Computed values

InGaPAs [I212121], neutral Ga vacancy, 32-atom cell, from the pure elements | RPBE (remark: doubtful: it includes the strain energy of another functional's geometry) | defect formation energy 2.9 eV
CuPt-ordered InGaAs2 [R3m], neutral As-on-Ga antisite, 28-atom cell, from the pure elements | DFT-PBEsol (remark: doubtful) | defect formation energy 1.5 eV
CdO [F-43m], neutral Cd interstitial, 32-atom cell, O-rich | r²SCAN+rVV10 (remark: doubtful: it includes the strain energy of another functional's geometry) | defect formation energy 3.3 eV
Ge3Si3N8 [P-6], neutral vacant Ge site, 42-atom host supercell, chemical potentials taken from the elemental phases | DFT-PBE (remark: doubtful: it includes the strain energy of another functional's geometry) | defect formation energy 8.7 eV
Ga5P3As2 [Cm], neutral vacant As site (site 2 of 2), 30-atom host supercell, chemical potentials taken from the elemental phases | rSCAN (remark: doubtful: it includes the strain energy of another functional's geometry) | defect formation energy 3.3 eV
Li2FeNiO4 [I-4m2], neutral Fe-on-Li antisite (site 1 of 2), 32-atom cell, from the pure elements | DFT (LDA) | defect formation energy 2.5 eV
MgZnSiO4 [Imma], neutral Si-on-Mg antisite defect, 28-atom host supercell, chemical potentials taken from the elemental phases | SevenNet-0 (machine-learned potential) | defect formation energy 4.1 eV
TiMo6 [P-1], neutral C at an interstitial site, Ti-rich limit, 28-atom supercell | DFT-PBEsol | defect formation energy 0.8 eV